LDA gives planar-constrained hexagonal h-GaN with 25% of the cations replaced by Be and 25% by Ge (stress-free, one quasi-random Ga24Be12Ge12N48 cell) (remark: not checked against measurements) an energy relative to the wurtzite phase of 454.8 meV per formula unit.

r2SCAN gives a complex of Si at the Al position and a H interstitial in rhombohedral LaAlO3 [R-3c, No. 167] (charge 0, C1 symmetry, atom: the defect's Si, with 6 O as neighbours) (remark: may depend on the cell's size and k-points) a single-atom (Einstein) wavenumber (stiffest axis, with all other atoms held) of 567 cm-1, a single-atom (Einstein) wavenumber (middle axis, with all other atoms held) of 463 cm-1 and a single-atom (Einstein) wavenumber (softest axis, with all other atoms held) of 456 cm-1.

HSE06 gives a complex of B at the Ga position and In at the Ga position in wurtzite GaN (in its lowest form at each charge) (remark: not checked against measurements) a transition level above valence band (+1/0) of 0.13 eV, a pressure coefficient of the transition level's height above the valence band (+1/0) of -46 meV/GPa and a pressure coefficient of the transition level's depth below the conduction band (+1/0) of 84 meV/GPa.

PBEsol gives interstitial Br in rutile GeO2 [P42/mnm] (in the lowest form on its migration path) (remark: not checked against measurements) a relaxation volume (charge +1, Fermi level at the valence band top) of 25.6 Å³ and a relaxation volume (charge +1, Fermi level at the conduction band bottom) of 33.8 Å³.

r2SCAN ΔSCF on r2SCAN+rVV10 geometries predicts that an F atom (in F5W; bonded to W, and to 2 La of the surface) of the adsorbed product of the step O-H* + WF6 → O-WF5* + HF on hydroxyl-covered hexagonal La2O3(0001) bearing 10.0 OH groups per square nanometer (coverage 0.83 per nm²) (remark: not checked against measurements; one of several forms of this termination; the surface is metastable, as it has a lower form; the product may have lower forms) has an initial-state part of the F 1s shift (relative to F bonded to W in gaseous WF6) of -4.10 eV.

r2SCAN+rVV10 gives the etch step (*O)2SiF2 + HCl(g) → (*O)SiClF2 + *OH (HCl breaking the Si-O back bond; once the site has reacted with 1 HF) on α-quartz SiO2(10-10) with 7.6 vicinal silanols per 100 Å² (1.31 nm² cell) a highest occupied level of the slab (before the step, relative to vacuum) of -8.29 eV, a lowest unoccupied level of the slab (before the step, relative to vacuum) of -2.08 eV and a change in the cell's outward dipole (at the transition state, from the surface before the step) of -0.35 e Å.

PBE0-D3(BJ)//ωB97X-D3(BJ) predicts that the product-side complex in the gas-phase protolytic ligand exchange Pt(NH2)F5 + NH3 → Pt(NH2)2F4 + HF (triplet) (remark: not checked against measurements; strong spin-orbit coupling is left out) has an enthalpy at 298 K relative to the separated reactants of -181.2 kJ/mol.

PBEsol predicts that the band of the antisymmetric Ga-N stretch of N bonded to two C and two Ga (mixed with the skeletal bend at N bonded to two C and two Ga; skeletal bend at Ga bonded to N and three O; one mode per cell) at the reacting site after the step SiMe3(NMe2) → SiMe3* + NMe2* on bare (010) surface of β-Ga2O3 (1.4 nm² cell) (remark: not checked against measurements; the product may have lower forms; rough, from few k-points) has an infrared intensity (per cell, summed over both in-plane directions) of 310 km/mol.

LAK on r2SCAN geometries predicts that an O atom (bonded to 2 In and 2 Ga at 1.89 to 2.27 Å) in amorphous In-Ga mixed oxide with a molar In-to-Ga ratio of 2:1 (defect-free, quenched sample 3) (remark: such values missed their lab check; a learned potential made the glass; the sign means little, as η is near 1) has a quadrupole coupling C_Q of ¹⁷O of 3.04 MHz.

TASK on r2SCAN geometries gives cubic ZnS:Cl (F-43m) with Cl_S on 1.56% of S sites, 4.0×10²⁰ cm⁻³ (periodic array of neutral dopants, at the undoped r2SCAN lattice, no spin-orbit coupling) (remark: not checked against measurements) a band velocity relative to the undoped band's (corrected for the array's band folding, at the Fermi surface) of 0.98, a spectral weight kept by the unfolded band (at the Fermi surface) of 92 %, a share of the band on Cl (at the Fermi surface) of 1.9 % and a share of the band on the replaced atom before doping (at the Fermi surface) of 0.9 %.

r2SCAN ΔSCF gives a complex of Ti at the Si position and a F interstitial in 4H-SiC (4H polytype, charge -1, on the Si site with 4 C at 1.89 to 1.90 Å, atom: F with 2 Si at 1.88 Å, 1 Ti at 1.92 Å and 6 C at 2.26 to 2.34 Å, part of the defect) (remark: such values missed their lab check, which had only other elements) a core-level F 1s binding-energy shift (relative to F on C's site at charge +1) of -2.77 eV, an initial-state part of the F 1s shift (relative to F on C's site at charge +1) of -2.75 eV and a final-state (screening) part of the F 1s shift (relative to F on C's site at charge +1) of -0.02 eV.

r2SCAN+rVV10 gives the reaction Nb-O + NH3 → Nb-NH2 + H-O of one molecule with one Nb-O bond in Nb2O5 (amorphous) (at one 1.84 Å bond picked for a low transition state, with the attacked Nb bonded to 5 O, and the leaving O to 2 Nb at an angle of 132° to the bond, at the transition state) (remark: a learned potential made the glass; other bonds change too) an imaginary wavenumber with the rest of the glass held still of 778 cm-1, a distance from the attacked Nb to the leaving O of 3.79 Å, a distance from the attacked Nb to the molecule's N of 2.18 Å, a distance from the molecule's N to the transferred H of 1.40 Å and a distance from the leaving O to the transferred H of 1.11 Å.

r2SCAN gives a complex of Nb at the Hf position and a H interstitial in m-HfO2 (net spin 1 μB at charge -1 and 2 μB at charge -2, in a metastable form at charge -1) (remark: the pair isn't bound at some charges; such energies were too low in their lab check) a vertical photoionization energy (electron release from charge -2) of 1.50 eV.

rev-vdW-DF2 predicts that the reaction Pt(CH2CHCH2)2(g) → Pt(s) + 2 CH2CCH2(g) + H2(g) (remark: this method missed its lab check, putting depositions too far uphill) has an electronic reaction energy of 1.82 eV, a reaction free energy with each gas at 1 bar (200 °C) of 0.00 eV, a reaction free energy with each gas at 1 bar (300 °C) of -0.31 eV and a reaction free energy with each gas at 1 bar (400 °C) of -0.62 eV.

r2SCAN on HSE06 geometries gives Pd on C's site in C [Fd-3m] (charge -2, spin 1, about C3v symmetry, nucleus: C with 3 C at 1.47 to 1.49 Å and 1 Pd at 1.88 Å, 1.88 Å from the atom with the most spin, mean of 3 alike) a net spin on the atom (in its Voronoi cell) of 0.260 electrons.

PBEsol gives a single Ti adatom on the Rh(110) surface (remark: the same calculation in r2SCAN+rVV10 missed its lab check on metal adatoms; the adatom is metastable, as it's lower once it enters or rearranges the surface) an adsorption energy from the free atom (negative if bound) of -7.430 eV.

rev-vdW-DF2 gives the reaction SiH2Cl2* → SiHCl2* + H* on Ru/Si-terminated CsCl-type RuSi(110) precovered with 6.2 CO per nm² (0.97 nm² cell) (remark: not checked against measurements) a reaction energy (each species adsorbed separately) of -0.30 eV.

r2SCAN+rVV10//rev-vdW-DF2 gives atomic H on Me-amd/Ru(0001) (1.9 Me-amd per nm²) (1.59 nm² cell, Me-amd: N,N'-dimethylacetamidinate) (remark: the same calculation in rev-vdW-DF2 missed its lab check on clean surfaces; the clean surface's cell may differ in width) a change in adsorption energy from the clean surface (positive if weaker) of 0.17 eV.

r2SCAN gives an Co atom dissolved interstitially in amorphous Na2Si2O5 (charge +3, mean over cells' lowest sites) (remark: a learned potential made the glass) a Bader charge of Co of 1.65 e and a net spin moment of 4 μB.

rev-vdW-DF2 predicts that the reaction vtms* → Si(CH3)2(CHCH2)* + CH3* on Al/Cu-terminated η2-CuAl(001) (axes b < c < a) (vtms: vinyltrimethylsilane, SiC5H12) (remark: this method missed its lab check) has an activation barrier from the adsorbed reactant of 1.59 eV and an energy of the transition state relative to the gas-phase reactant of -0.08 eV.

ωB97M-V/SMD//B3LYP-D4 predicts that transition state 4 for H3PO4-mediated Si-N bond scission in Si(NH2)2(OH)-NHSiH3, a cluster model of SiN_x, in aqueous solution (no further explicit waters, etchant at 1 mol/L, associative path; at this point: Si-N breaks) has a Si-N Wiberg bond order (bond to the leaving group) of 0.07, an intrinsic atomic orbital charge on the central Si of 1.87 e and an intrinsic atomic orbital charge on the leaving N of -1.01 e.

PBE0-D3(BJ)/SMD//B3LYP-D4 with no outer waters gives the solution-phase equilibrium C2H7NO + [Sn(C2H8NO)(OH)(H2O)3]²⁺ ⇌ [Sn(C2H8NO)2(OH)2]²⁺ + 2 H2O (solvent: water) (ligand, in any protonation state: ethanolamine) (remark: the same calculation in ωB97M-V/SMD missed its lab check; the method's mean absolute error on like measurements is 10.0 log units) a log10 of the binding constant at 25 °C of 7.6.

RPBE ΔSCF on r2SCAN+rVV10 geometries predicts that an O atom (bonded to C, and to 2 Mo of the surface) of intact adsorbed COS on bare Mo(110) surface (coverage 0.89 per nm²) (remark: not checked against measurements; partly dissociated, with a bond stretched by over 18%; at best metastable, as a reacted form is lower) has a core-level O 1s binding-energy shift (relative to O bonded to C in gaseous COS, after adding the adsorbate-free surface's work function) of -4.60 eV.

optB88-vdW//rev-vdW-DF2 predicts that the reaction AlH(CH3)2Cl* + RuCl3* → Ru(CH3)Cl3* + AlH(CH3)Cl* on Al/Ru-terminated RuAl(110) (remark: the same calculation in rev-vdW-DF2 missed its lab check; only an estimate, as no saddle converged) has an activation barrier from the separately adsorbed reactants of 0.35 eV.